Simulation summary

formula, space group, system, functional, remark, result, measured
polar orthorhombic (Pca21) ZrO2 with Lu on 12.5% of the cation sites and Nb on 12.5% of the cation sites, -, "stress-free, one quasi-random Zr24Lu4Nb4O64 cell, uniform polarization reversal through the tetragonal structure", r2SCAN+rVV10, -, cell volume per cation at the saddle point 34.07 Å3; calculated E_gap (at the transition state) 3.55 eV, -
amorphous In-Ga-Zn oxide (In:Ga:Zn = 10:1:1), -, "O atom (bonded to 2 In and 2 Zn; 3.89 Å from the defect) at interstitial H (charge -1; as H on metal; nearest metals In at 2.0 Å, In at 2.0 Å, In at 2.5 Å, In at 3.0 Å and Zn at 3.1 Å)", LAK on r2SCAN geometries, such values missed their lab check; a learned potential made the glass; usually not the lowest form at this charge, ¹⁷O NMR quadrupolar coupling parameter C_Q -1.65 MHz, -
solid Al(C9H11F6N2O)(Me)2 (C9H11F6N2O has SMILES CN(C)CCN=C(C=C([O-])C(F)(F)F)C(F)(F)F), -, "molecular crystal, space group P21/c, 4 formula units per primitive cell, hypothetical packing copied from the In analogue, an ordered model of a disordered crystal", PBE0-D4//rev-vdW-DF2, "the same calculation in rev-vdW-DF2 missed its lab check on differences between like compounds; melting and decomposition are ignored; this method overstates metal-organics' vapor pressures, on average over tenfold", log10 vapour pressure (Pa) at 25 °C 2.3; log10 vapour pressure (Pa) at 75 °C 4.4; log10 vapour pressure (Pa) at 125 °C 6.0; sublimation point at 1 Torr 294 K, -
the aqueous cleavage of the W-O bond of WO2(OH)-OWO2OH (a cluster model of WO3) by HF2⁻ with NH4⁺, -, "3 further explicit waters, etchant at 1 mol/L, its parts already together, an alternative to the lowest path found, a path on which the metal first binds the new group", r2SCAN-D4/SMD//B3LYP-D4, "this method missed its lab check; the metal has fewer neighbors than in many solids, so may react far more easily than its film; the metal may hold too few waters; ωB97M-V's barriers on metals are below measured ones; forms with a further bridge, which can be much lower, were left out", largest free energy barrier at 25 °C measured from the reactants or any preceding minimum 48.5 kJ/mol, -
silver (Ag), "Fm-3m, #225", "freestanding [110]-oriented nanowire, 0.55 nm in diameter,, 4 atoms per repeat", PBEsol on rescaled r2SCAN geometries, not checked against measurements, energy per atom relative to the bulk crystal at 0 K 0.887 eV atom⁻¹; excess energy per unit nominal surface area at 0 K 1.16 J m⁻², -
bixbyite indium(III) oxide, -, "Se at the O position, charge +2, atom: Se with 1 O at 1.84 Å and 3 In at 2.45 to 2.69 Å, part of the defect", HSE06 ΔSCF on r2SCAN geometries, "such values missed their lab check, which had only other elements", Se 3d binding energy minus that of selenium substituting for oxygen in charge state 0 2.66 eV, -
t-phase Hf0.75Zr0.25O2 (P42/nmc) with 3.12% Ba (cation-site basis) and 1.56% compensating O vacancies (O-site basis), -, "stress-free, one quasi-random Hf23Zr8BaO63 cell", r²SCAN, "not checked against measurements; the tetragonal cell is distorted, and is tetragonal only on average", calculated E_gap (counting any defect levels) 4.49 eV, -
adsorbate-free Mo (110) facet, -, "surface Mo atom (bonded to 10 Mo, and to 2 C of the adsorbate; level with the adsorbate-free surface's top heavy atom; one of 2 alike) beside the adsorbed product of the step W(CO)5* → W(CO)4* + CO* (earlier: W(CO)6 dissociates at its bond to CO), coverage 0.89 per nm²", RPBE ΔSCF on r2SCAN+rVV10 geometries, "its lab check passed, but had no case like this; the product may have lower forms", molybdenum 3d5/2 electron binding energy below the Fermi level after calibration against a single experimental peak 227.61 eV; Mo 3d5/2 chemical shift referenced to the substrate's own Mo 3d5/2 line -0.29 eV, -
an isolated pair of neutral Ti and As atoms, -, "lowest electronic state found, relative to the separate atoms", scalar-relativistic r2SCAN, not checked against measurements, pair potential V(r) at r = 0.6 Å 686.3 eV; pair potential V(r) at r = 0.7 Å 414.2 eV; pair potential V(r) at r = 0.8 Å 262.9 eV, -
step c-[CH2CH2CH2CH2CH](ad) → c-[CH2CH2CH2CHCH](ad) + H(ad) on the Si-terminated (011) facet of MnP-structured RhSi (b < a < c), -, -, r2SCAN+rVV10//rev-vdW-DF2, the same calculation in rev-vdW-DF2 missed its lab check, barrier height from the adsorbed reactant to the transition state 1.26 eV, -
non-crystalline In–Ga–Zn oxide with [In]:[Ga]:[Zn] = 2:3:1, -, "In atom (with a share of the trapped electrons; neighbours O at 2.16, 2.17, 2.23 and 2.27 Å; nearest metal Ga at 2.75 Å; 1.75 Å from the defect) at an O vacancy (charge 0; the missing O was bonded to 2 In, 1 Ga and 1 Zn; nearest metals Ga at 1.6 Å, In at 1.7 Å, Zn at 2.1 Å, In at 2.5 Å and In at 3.5 Å)", r²SCAN, not checked against measurements; a learned potential made the glass; with the core hole its sign may differ, "initial-state chemical shift of the In 1s binding energy from its mean in the defect-free film 0.43 eV; In 1s binding energy shift in the initial-state approximation, relative to the same atom without the defect 0.26 eV", -
H2O on the bare copper (110) surface, -, "coverage 0.93 per nm², intact", r2SCAN+rVV10, -, deformation energy of the surface 0.03 eV; E_def(adsorbate) 0.00 eV; interaction energy between the deformed adsorbate and the deformed surface -0.65 eV; nonlocal correlation contribution to the adsorption energy (dispersion) -0.13 eV; ZPE change on adsorption 0.06 eV; largest harmonic wavenumber of the adsorbed species 3727 cm-1, -
a-SiO2 functionalized with OH at 4.1 groups/nm², -, "C atom (in C12H14Hf; bonded to 3 H and C; one of 2 alike) of the adsorbed product of the step O-H* + O-Hf(MeCp)2(OMe)* → (O)2Hf(MeCp)2* + MeOH (earlier: Hf(MeCp)2Me(OMe) binds at O-H and loses Me as CH4), coverage 0.69 per nm²", HSE06 ΔSCF on r2SCAN+rVV10 geometries, "its lab check passed, but had no case like this; one small patch, and a learned potential made the glass; the surface is metastable, as it has a lower form; the product may have lower forms", binding energy Eb of the carbon 1s level with respect to the vacuum level of the surface without adsorbates (calibrated to one measured line) 290.70 eV, -
"thermal atomic layer deposition of Ru on Ru(0001) from Ru(Me-amd)2(CO)2 and (CH3)3CNH2, with the metal precursor dosed first", -, "doses: 10 Pa for 2 s then 100 Pa for 10 s, with 5 s purges, Me-amd: N,N'-dimethylacetamidinate", a mean-field microkinetic model on RPBE//rev-vdW-DF2 (worse than guessing on published processes), "this model missed its lab check; the model has no sink for the precursor's carbon, so any that stays limits growth; no growth of Ru, with solid C favoured; that may be false, as this functional puts deposition too far uphill", "net GPC (Ru, 300 °C) 0.00 atoms/nm²; net GPC (Ru, 400 °C) 0.00 atoms/nm²", -
zinc-blende aluminum arsenide, -, "O at the As position, in its lowest form at each charge", HSE, not checked against measurements, "relaxation volume of the defect with charge -1, electron chemical potential at the VBM -25.5 Å3; relaxation volume in charge state -1 with the Fermi level at the conduction band minimum -22.2 Å3; (dE_f/dε_∥)_min over orientations, (001) biaxial strain, tension positive, q = -1, EF = E_VBM 71 meV/%; maximum dE_f/dε over defect orientations for biaxial tensile strain in the (001) plane, q = -1, EF at the VBM 237 meV/%; strain derivative of the defect formation energy for uniaxial stress along [110] (tensile strain positive), charge state -1, EF at the VBM, minimum over defect orientations -15 meV/%; maximum strain derivative of the defect formation energy over orientations, uniaxial tension along [110], charge state -1, Fermi level at the VBM 121 meV/%", -
beta-tungsten monoboride, -, axes c < a < b, GGA-PBEsol, -, unit-cell edge length a 3.153 Å; lattice constant b 8.445 Å; lattice parameter c 3.084 Å, "a = 3.19 Å (oC8, on the paper's own axes)"